[Co(C2H7NO)2(H2O)2]²⁺ in aqueous solution, octahedral, quartet, ligand bound by 2 alcohol OH and 2 amine N, protonated at coordinated alcohol O ×2; ligand, in any protonation state: ethanolamine by ωB97M-V/SMD//B3LYP-D4 with no outer waters => Wiberg bond order from Co to the ligand's amine N 0.22, lowest Wiberg bond order from Co to the ligand's alcohol OH 0.13, highest Wiberg bond order from Co to the ligand's alcohol OH 0.14, lowest Wiberg bond order from Co to water 0.14, highest Wiberg bond order from Co to water 0.16
monocation [Co(C2H7NO)(OH)(H2O)3]⁺ in water solution, octahedral, quartet, ligand bound by 1 alcohol OH and 1 amine N, protonated at coordinated alcohol O; ligand, in any protonation state: ethanolamine by ωB97M-V/SMD//B3LYP-D4 with no outer waters => Wiberg bond order from Co to the ligand's amine N 0.21, Wiberg bond order from Co to the ligand's alcohol OH 0.12, Wiberg bond order from Co to hydroxide 0.34, lowest Wiberg bond order from Co to water 0.12, highest Wiberg bond order from Co to water 0.13